DFT results

formula & symmetry & system & theory & V/N [A^3/atom] \\
\hline
RhW & No. 187 & - & SevenNet-0 (machine-learned potential) & 15.3 \\
ordered SrHf$_{0.5}$Ti$_{0.5}$O$_{3}$ & No. 123 & at 5 GPa & PET-OMat-S (machine-learned potential) & 12.9 \\